Computed values

r²SCAN predicts that monoclinic Sr₃Zn₂Ge₂ in C2/m has an elastic stiffness constant C44 of 29.1 GPa, an elastic stiffness constant C55 of 24.6 GPa, an elastic stiffness constant C66 of 25.7 GPa, an elastic stiffness constant C15 of 11.7 GPa, an elastic stiffness constant C25 of -2.8 GPa and an elastic stiffness constant C35 of 10.6 GPa.
r2SCAN+U predicts that cubic CsNi₂F₆ in Fd3̄m has an elastic stiffness constant C11 of 114 GPa, an elastic stiffness constant C12 of 46.6 GPa and an elastic stiffness constant C44 of 33.4 GPa.
r²SCAN predicts that cubic LiNiH₃ in Pm3̄m has an elastic stiffness constant C11 of 214 GPa, an elastic stiffness constant C12 of 39.3 GPa and an elastic stiffness constant C44 of 52.8 GPa.
r2SCAN+rVV10 gives TaNi2Te3 in P21/m an elastic stiffness constant C11 of 39.2 GPa, an elastic stiffness constant C12 of 26.6 GPa, an elastic stiffness constant C13 of 24.1 GPa, an elastic stiffness constant C22 of 93.6 GPa, an elastic stiffness constant C23 of 33.1 GPa and an elastic stiffness constant C33 of 98.1 GPa.
r2SCAN+rVV10 gives monoclinic NaInI₄ (sodium tetraiodoindate) in P2₁/c an elastic stiffness constant C44 of 5.3 GPa, an elastic stiffness constant C55 of 5.7 GPa, an elastic stiffness constant C66 of 4.9 GPa, an elastic stiffness constant C15 of 1.4 GPa, an elastic stiffness constant C25 of -0.3 GPa and an elastic stiffness constant C35 of 0.2 GPa.
r²SCAN gives orthorhombic Ca₅Ni₁₇Ge₈ in Amm2 an elastic stiffness constant C44 of 57.7 GPa, an elastic stiffness constant C55 of 50.9 GPa and an elastic stiffness constant C66 of 57.1 GPa.
r2SCAN+rVV10 gives hexagonal VS₂ (vanadium disulfide) in P6̄m2 (remark: elastically unstable) an elastic stiffness constant C11 of 169 GPa, an elastic stiffness constant C12 of 49.7 GPa, an elastic stiffness constant C13 of 3.2 GPa, an elastic stiffness constant C33 of 34.7 GPa and an elastic stiffness constant C44 of -7.1 GPa.
r²SCAN predicts that cubic Ti₆PtZn in Pm3̄ has an elastic stiffness constant C11 of 237 GPa, an elastic stiffness constant C12 of 88.8 GPa and an elastic stiffness constant C44 of 49.9 GPa.
r²SCAN gives orthorhombic YRh₄Ge₂ in Pnma an elastic stiffness constant C11 of 275 GPa, an elastic stiffness constant C12 of 141 GPa, an elastic stiffness constant C13 of 148 GPa, an elastic stiffness constant C22 of 273 GPa, an elastic stiffness constant C23 of 142 GPa and an elastic stiffness constant C33 of 244 GPa.
r²SCAN gives monoclinic Ca₄MgRh in C2/c (remark: elastically unstable) an elastic stiffness constant C46 of 0.1 GPa.
r2SCAN+U gives triclinic VW₃(PO₄)₆ in P1 an elastic stiffness constant C24 of -5.4 GPa, an elastic stiffness constant C25 of -6.8 GPa, an elastic stiffness constant C26 of 0.4 GPa, an elastic stiffness constant C34 of 6.7 GPa, an elastic stiffness constant C35 of -1.6 GPa and an elastic stiffness constant C36 of -0.4 GPa.
r²SCAN predicts that tetragonal La₈Zn in I4/mmm (remark: elastically unstable) has an elastic stiffness constant C11 of 45.5 GPa, an elastic stiffness constant C12 of 19.3 GPa, an elastic stiffness constant C13 of 17.0 GPa, an elastic stiffness constant C33 of 38.6 GPa, an elastic stiffness constant C44 of 18.8 GPa and an elastic stiffness constant C66 of -4.3 GPa.